{"formula": "hexagonal LuGaO3", "sg": "P63cm", "xc": "r2SCAN", "electronic permittivity": 3.97, "ionic permittivity": 8.16, "refractive index": 1.99, "birefringence": 0.006, "reflectance below the gap": 0.110, "electronic polarisability [Å³ per formula unit]": 7.00}
{"formula": "triclinic Er2Cu(SO4)2(TeO3)2", "sg": "P-1", "xc": "HSE06", "electronic permittivity": 3.32, "refractive index": 1.82, "birefringence": 0.117, "reflectance below the gap": 0.085, "electronic polarisability [Å³ per formula unit]": 28.6}
{"formula": "Cu2CdSiS4", "sg": "Pmn21", "xc": "r2SCAN", "electronic permittivity": 6.74, "ionic permittivity": 2.48, "refractive index": 2.60, "birefringence": 0.069, "reflectance below the gap": 0.197, "electronic polarisability [Å³ per formula unit]": 24.0}
{"formula": "rhombohedral RbPt2S3", "sg": "R-3m", "xc": "r2SCAN", "electronic permittivity": 7.27, "ionic permittivity": 2.82, "refractive index": 2.70, "birefringence": 1.114, "reflectance below the gap": 0.211, "electronic polarisability [Å³ per formula unit]": 23.7}
{"formula": "monoclinic AgCu2F6", "sg": "P21/c", "xc": "HSE06", "electronic permittivity": 2.85, "refractive index": 1.69, "birefringence": 0.207, "reflectance below the gap": 0.066, "electronic polarisability [Å³ per formula unit]": 10.3}
{"formula": "monoclinic Ca2CrAsO6", "sg": "P21/m", "xc": "HSE06", "electronic permittivity": 4.21, "refractive index": 2.05, "birefringence": 0.056, "reflectance below the gap": 0.119, "electronic polarisability [Å³ per formula unit]": 13.1}
{"formula": "In6WO12", "sg": "R-3", "xc": "HSE06", "electronic permittivity": 4.49, "refractive index": 2.12, "birefringence": 0.055, "reflectance below the gap": 0.129, "electronic polarisability [Å³ per formula unit]": 30.1}
{"formula": "γ-barium pentafluoroaluminate", "sg": "P21", "xc": "HSE06", "electronic permittivity": 2.16, "refractive index": 1.47, "birefringence": 0.009, "reflectance below the gap": 0.036, "electronic polarisability [Å³ per formula unit]": 6.26}